Compound, Symmetry, System, Theory, Remark, Result
"aqueous conversion of [Co(NO3)(OH)(H2O)4] (octahedral, quartet, ligand bound by 1 O) to [Co(NO3)(OH)(H2O)3] (octahedral, quartet, ligand bound by 2 O)", -, "balanced by liquid water; ligand, in any protonation state: nitrate", r2SCAN-D4/SMD//B3LYP-D4 with no outer waters, not checked against measurements, ΔG° at 25 °C -6.2 kJ mol⁻¹
amorphous In-Ga mixed oxide with a molar In-to-Ga ratio of 1:1, -, "O atom (of a hydroxyl; neighbours Ga at 1.91 Å (which has 5 O), Ga at 2.03 Å (5 O), In at 2.63 Å (7 O); H at 0.985 Å; 0.99 Å from the defect) at interstitial H (charge -1; as a hydroxyl; nearest metals Ga at 2.5 Å, Ga at 2.5 Å, Ga at 2.5 Å, In at 2.5 Å and Ga at 3.1 Å)", LAK on r2SCAN geometries, "such values missed their lab check; a learned potential made the glass; metals trap two of the electrons, and in HSE06 such forms are almost never as stable as charge +1; includes a lasting rearrangement of the glass", ¹⁷O quadrupolar coupling constant C_Q -5.27 MHz; quadrupole asymmetry parameter η 0.66
the gas-phase dissociative electron attachment e⁻ + SiEt3 → SiEt2⁻ + C2H5, -, -, r2SCAN-D4//ωB97X-D3(BJ), not checked against measurements, "Eth (thermochemical, 0 K) 1.81 eV"
bare Mo(110), -, "reaction SiH2Cl2 → SiH2Cl* + Cl* (dissociative adsorption), 1.12 nm² cell", r2SCAN+rVV10, -, d(Si–Cl) at the TS (bond cleaved) 2.48 Å; lower bound on the imaginary frequency of the transition state 118 1/cm
β-Si3N4(0001) with 6.0 Si-H and 6.0 NH per nm², -, "recoil ejection of H from the surface, hydrogen at the very top of the slab, attached through 1 H–Si bond, recoiling perpendicularly outward, 0 K, 1.50 nm² cell", DFT-r2SCAN, not checked against measurements, single-point removal energy of neutral H with no geometry optimization 4.08 eV
bare wz-ZnO(10-10), -, "reaction ZnCl2* + pyridine(g) → ZnCl2(py)* (py = pyridine) at a top Zn atom (originally bonded to 3 O), in-plane supercell area: 1.34 nm2", rev-vdW-DF2//r2SCAN+rVV10, not checked against measurements; a state may be metastable, ligand uptake energy (negative = exothermic) -1.20 eV
clean amorphous InGaZnO4, -, "surface Zn atom (bonded to 3 O, and to Cl of the adsorbate; 1.6 Å below the adsorbate-free surface's top heavy atom) beside intact adsorbed TiCl4, adsorbate coverage of 0.86 per nm²", HSE06 ΔSCF on r2SCAN+rVV10 geometries, "its lab check passed, but had no case like this; one small patch, and a learned potential made the glass", binding energy offset of the zinc 2p3/2 photoemission peak from the substrate's own peak 0.53 eV
reaction Al(EtCp)(CH3)2* → Al(CH3)2* + (EtCp)* on Al/Ir-terminated IrAl(110), -, -, r2SCAN+rVV10//rev-vdW-DF2, this method puts whole depositions too far uphill, reaction energy at infinite separation of the adsorbed species 0.27 eV
vacant O site in amorphous In–Ga–Zn oxide (In:Ga:Zn = 5:1:3), -, "structure 6, 168 atoms per cell", HISS, a learned potential made the glass; not checked against measurements, EC − ε(+2/0) with each charge state at its lowest-energy site -0.37 eV
amorphous HfO2 surface with an OH density of 6.7 nm⁻², -, "reaction [C6H6N]* + HfI4 → I* + [C6H6N]HfI3 at a full inhibitor layer of aniline (bound by aniline + OH* → C6H6N* + H2O; 4.2 per nm²), less one molecule per cell,, 1.19 nm² supercell, gas pressure 10 Pa", transition-state theory on ωB97M-V//r2SCAN+rVV10, "not checked against measurements; from a constrained structure, not a true saddle; in the adsorbed product the ligand only bridges to the surface; one patch of a glass that a learned potential made; the constraint may raise the top; with estimated vibrations", log10 of the backward rate constant (s⁻¹) at 250 °C 10.8
copper dialuminide, #140, "freestanding 1.41 nm (110) film, 13 atomic planes, both surfaces truncated at the Al plane 1.35 Å above the next Al plane, current in the [1-1-1] direction at 300 K", PBEsol on rescaled r2SCAN geometries, not checked against measurements, ballistic electrical conductance per unit transverse length 14.6 G₀/nm; specific ballistic conductance Gb/A 0.801 ×10¹⁵ S/m²; bulk-normalized ballistic conductance per area 0.814; σ/σ_bulk (same constant τ) 0.651
gaseous Mg(SMe)2, -, -, PBE0-D3(BJ), -, molecular dipole moment 1.61 D; HOMO level -6.59 eV; calculated HOMO-LUMO separation 5.28 eV; zero-point vibrational energy (ZPVE) 203.8 kJ mol⁻¹; standard molar entropy at 298 K 398 J/(mol K); ω of the strongest IR band (harmonic) 552 1/cm